DFT results

| formula | symmetry | system | functional | remark | result | expt. |
|---|---|---|---|---|---|---|
| Bf-TiB | - | - | PET-MAD-S 1.6 (machine-learned potential) | - | formation energy -0.92 eV/atom | TiB (Pnma): formation enthalpy -160 kJ/mol (298 K) |
| silver rhodium selenide AgRh$_{5}$Se$_{8}$ | F-43m | Te$_{\mathrm{Se}}$ (next to 4 Rh), Te doping level: 12.5% | DFT-LDA | - | density of states within about 0.4 eV of the Fermi level 0.512 states/eV per atom | - |
| Sn$_{5}$Ge$_{2}$Si$_{5}$ | P3m1 | Si$_{\mathrm{Ge}}^{0}$ (site 2 of 2), 36-atom host supercell, chemical potentials taken from the elemental phases | r2SCAN+SOC | doubtful: it includes the strain energy of another functional's geometry | formation energy 0.13 eV | - |
| CaAgAsO$_{4}$ | I-4 | - | r2SCAN meta-GGA | - | electron effective mass 0.49 m_e | - |
| Ti-Mo-Cu compound Ti$_{3}$MoCu$_{2}$ | P4/mmm | (110) surface plane, film thickness 8.9 Å | r2SCAN meta-GGA | - | surface energy 2.08 J/m2 | - |
| Ba-Ag compound Ba$_{3}$Ag$_{5}$ | - | (110)-cut slab, ~9 Å thick | r2SCAN meta-GGA | - | density of states within about 0.2 eV of the Fermi level 0.555 states/eV per atom | - |
| Sc-Pt-Zn compound ScPt$_{5}$Zn$_{4}$ | P4/mmm | - | r2SCAN meta-GGA | - | volume 14.7 Å³/atom | - |
| hafnium tantalum niobium carbide Hf$_{3}$TaNb$_{2}$C$_{6}$ | C2/m | (010) surface plane, film thickness 4.8 Å | r2SCAN meta-GGA | - | surface energy 3.66 J/m2 | - |
| scandium titanium niobium germanide Sc$_{2}$TiNbGe$_{2}$ | P-4m2 | (001) surface plane, film thickness 14.6 Å | r2SCAN+SOC | - | calculated band gap 0.00 eV | - |
| Sr2LaInTe4 | P2/m | I substituting for Te (next to 2 In, 1 La and 3 Sr), 1 in 16 | HSE06 hybrid DFT | - | calculated widest gap near the Fermi level 0.587 eV; calculated gap between filled and empty levels 0.000 eV | - |
| Ti2Ag | I4/mmm | Cd substituting for Ti, 1 in 18 | MACE-MPA-0 (machine-learned potential) | - | substitution energy 0.65 eV | - |
| Li$_{2}$Cu$_{2}$In$_{8}$AsP$_{3}$S$_{8}$ | Pm | - | r2SCAN meta-GGA | - | energy of mixing from LiCuIn4As2S4 and LiCuIn4P2S4 in the Pmn21 structure 1.108 meV/atom | - |
| rock-salt TaC | Fm-3m | Ge substituting for C, 1 in 27 | DFT (PBEsol) | - | density of states within about 0.4 eV of the Fermi level 0.314 states/eV per atom | - |
| Mg-Cd-Ag-Cu compound Mg$_{2}$Cd$_{3}$AgCu$_{2}$ | C222 | - | r2SCAN meta-GGA | - | density 7.438 g/cm³; mean distance to the nearest neighbour 2.864 Å; lattice constant a 5.854 Å; lattice constant b 8.097 Å; lattice constant c 5.847 Å; mean distance from Ag to its 12 nearest neighbours 2.895 Å | - |
| Ta-Ru-Al compound TaRu$_{6}$Al$_{5}$ | C2/m | Au$_{\mathrm{Ru}}$ (next to 7 Al, 6 Ru and 1 Ta), 1-in-18 replacement | DFT-LDA | - | density of states within about 0.4 eV of the Fermi level 0.561 states/eV per atom | - |
| Ba-Ga compound Ba$_{5}$Ga | P4/mmm | (110) surface plane, film thickness 8.8 Å | r2SCAN meta-GGA | - | mean distance to the nearest neighbour 3.911 Å; distance between the film's outermost nuclei 6.495 Å; shortest distance between two atoms 3.396 Å | - |
| Y-Pt-Al compound Y$_{4}$PtAl$_{3}$ | Pmm2 | Cu$_{\mathrm{Pt}}$, 1-in-4 replacement | optB88-vdW | - | density of states within about 0.4 eV of the Fermi level 0.889 states/eV per atom | - |
| InAlPAs | R3m | Sn substituting for In (next to 4 As), 12.5% Sn | r2SCAN meta-GGA | - | lattice constant a 4.091 Å; lattice constant c 40.39 Å; mean distance from the doped site to its 4 nearest neighbours 2.637 Å; change in volume per atom 0.546 % | - |
| Ba4SrAu | P21/m | (010) surface, 12.5 Å film | r2SCAN meta-GGA | - | surface energy 0.36 J/m2 | - |
| B$_{6}$P$_{5}$As | Cm | V$_{\mathrm{P}}^{0}$ (site 4 of 5), simulation box of 24 atoms | r2SCAN meta-GGA | doubtful: the cell, or its vacuum, may be too small for this result | mean outward shift of the defect site's first shell of neighbours 0.582 Å; largest shift of a host atom 0.737 Å | - |
| La-Ni-Sn compound La$_{3}$NiSn | P6$_{3}$/mmc | - | DFT-LDA | - | calculated band gap 0.00 eV | - |
| hafnium manganese arsenide HfMn$_{4}$As$_{2}$ | P4$_{2}$/mnm | (100) surface plane, film thickness 3.5 Å | DFT (PBEsol) | doubtful | density of states within about 0.2 eV of the Fermi level 0.717 states/eV per atom; spin polarisation near the Fermi level -5.10 %; largest spin moment on one atom 3.445 μB | - |
| K3BiO4 | P-1 | (010) surface, 12.3 Å film | DFT-LDA | - | ionization potential 5.13 eV | - |
| SnSSe | P63mc | neutral Se vacancy, 24-atom cell | r2SCAN+D3(BJ) | - | mean outward shift of the defect site's first shell of neighbours 0.007 Å; largest shift of a host atom 0.626 Å | - |
| Fe-Ni-Ga compound Fe$_{2}$NiGa | P4/mmm | - | DFT (PBEsol) | - | density of states within about 0.4 eV of the Fermi level 0.786 states/eV per atom; spin polarisation near the Fermi level -42.23 %; largest spin moment on one atom 2.357 μB | - |
| Ca2CdSbBi | Cmc21 | - | r2SCAN meta-GGA | - | electron effective mass 0.30 m_e | - |
| potassium plutonium chloride K$_{2}$PuCl$_{6}$ | C2/m | (110) surface plane, film thickness 5.9 Å | BEEF-vdW | - | largest spin moment on one atom 4.331 μB | - |
| Cd$_{5}$ZnSe$_{2}$Te$_{4}$ | P3m1 | - | HSE06 hybrid DFT | - | calculated widest gap near the Fermi level 1.149 eV; calculated gap between filled and empty levels 1.149 eV | - |
| RbVP2S7 | C2 | neutral V interstitial, 33-atom cell, from the pure elements | TM | doubtful: it includes the strain energy of another functional's geometry | formation energy -0.11 eV | - |
| MgAgCl3 | P-31m | Cu substituting for Mg, 1 in 6 | HSE06 hybrid DFT | doubtful: it includes the strain energy of another functional's geometry | substitution energy 4.14 eV | - |
| Sr-Au-Ag compound Sr$_{5}$Au$_{2}$Ag | Fmmm | - | r2SCAN meta-GGA | - | lattice constant a 11.83 Å; lattice constant b 11.87 Å; lattice constant c 15.67 Å | - |
| thorium iron silicide ThFe$_{2}$Si$_{2}$ | I4/mmm | (100) surface plane, film thickness 6.0 Å | DFT (PBEsol) | - | calculated band gap 0.00 eV | - |